Calculated properties

1. VFe2Pt9 (P4/mmm, tetragonal), neutral vanadium antisite on the iron site, 48 atoms per supercell: PBEsol density of states N(E) averaged over approximately E_F ± 0.4 eV 1.124 states/eV per atom, spin polarization P close to the Fermi level -18.74 %, net spin magnetic moment per cell 34.74 Bohr magnetons, maximum spin magnetic moment on a single atom 3.342 Bohr magnetons
2. Ba2CdB2O6 (C2/m), (100) surface, 8.5 Å film: mBEEF IP 4.49 eV
3. Co6BGe2 (P-62m): r2SCAN (remark: doubtful) cell volume per atom 10.7 Å^3/atom
4. Ru2AuAl3(110) surface (P4/mmm, tetragonal), film 6.5 angstroms in thickness: r2SCAN workfunction 4.81 eV